- WTeMoO<sub>9</sub> [P3m1]: PBE0@PBE theoretical band gap 3.74 eV
- TiPdNi<sub>2</sub>Si<sub>4</sub> [Pm], [001]–[010] shear strain: +5.4%: PBE theoretical band gap 0.00 eV
- TaMoS<sub>2</sub>Se<sub>2</sub> [P-6m2], under biaxial strain of +1.2% in the (0001) plane: PBE+D3(BJ) theoretical band gap 0.00 eV
- AuO2F6 [P-1], at 3 GPa: vdW-DF-C09 theoretical band gap 0.00 eV
- tungstic oxide (WO<sub>3</sub>) [Cmcm], +3.6% [001] uniaxial strain: PBE theoretical band gap 0.90 eV [expt.: unstrained WO3 (γ, monoclinic I): band gap = 2.6 eV (298 K)]
- ordered Sn<sub>0.5</sub>Ge<sub>0.5</sub>Se [Pmc2<sub>1</sub>], under biaxial strain of -1.5% in the (001) plane: GW (G₀W₀@PBEsol) theoretical band gap 0.58 eV
- HgSiBi2 [P3m1], on the lattice of CdSiBi2: PBE theoretical band gap 0.00 eV
- ZrOSe [P4/nmm]: r²SCAN theoretical band gap 1.01 eV
- stannous sulfate (SnSO<sub>4</sub>), isolated sheet, biaxial strain ε<sub>∥</sub> = -0.5%: HSE06@PBE theoretical band gap 5.49 eV
- D023 hafnium trialuminide [I4/mmm], under biaxial strain of +2% in the (110) plane: TPSS theoretical band gap 0.00 eV [expt.: unstrained HfAl3 (I4/mmm): band gap = 0 eV (metallic, no gap)]
- MnAgAl<sub>2</sub> [P4/mmm], lattice parameters set to MnNiAl<sub>2</sub> values: PBEsol theoretical band gap 0.00 eV
- antimony triiodide (SbI<sub>3</sub>) [R-3], lattice parameters set to AsI<sub>3</sub> values: PBEsol+D3(BJ) theoretical band gap 1.94 eV [expt.: unstrained SbI3 (R-3): band gap = 2.3 eV]
- NbMo<sub>4</sub> [Fmmm]: LDA theoretical band gap 0.00 eV
- K2NaAlF6 [Fm-3m], +3% biaxial strain in the (110) plane, other dimensions held: PBEsol theoretical band gap 6.63 eV
- theta-aluminium oxide [C2/m], +1.5% biaxial strain parallel to (001), zero out-of-plane strain: PBE theoretical band gap 4.25 eV [expt.: unstrained Al2O3 (θ, C2/m): band gap = 7.4 eV]
- In2GeSiO7 [Cm], -0.8% biaxial strain in the (100) plane: LDA theoretical band gap 2.35 eV
- Pb<sub>2</sub>TiSnO<sub>6</sub> [Amm2]: HSE06 theoretical band gap 3.18 eV
- MgGeO2 [P4/nmm]: rSCAN theoretical band gap 1.86 eV
- CdPbS<sub>2</sub> [P4/mmm], external pressure of 2 GPa: PBE theoretical band gap 0.00 eV
- molybdenum(IV) sulfide (MoS<sub>2</sub>), isolated sheet: LDA theoretical band gap 1.87 eV
- WTeMo<sub>2</sub>O<sub>12</sub> [Cm]: optB88-vdW (remark: doubtful: the gap is so narrow that the bands may be crossed or inverted) theoretical band gap 0.14 eV
- Nd<sub>2</sub>MnO<sub>4</sub> [I4/mmm], lattice parameters set to Nd<sub>2</sub>CuO<sub>4</sub> values: PBE theoretical band gap 0.00 eV
- GeSi<sub>2</sub>N<sub>4</sub> [P2<sub>1</sub>/m]: GLLB-SC theoretical band gap 5.74 eV
- WMoS<sub>2</sub>Te<sub>2</sub> [P-6m2], under biaxial strain of +0.8% in the (10-10) plane: HSE06 (remark: doubtful: the step to a band edge, which was taken from another method's bands, may not hold here) theoretical band gap 0.00 eV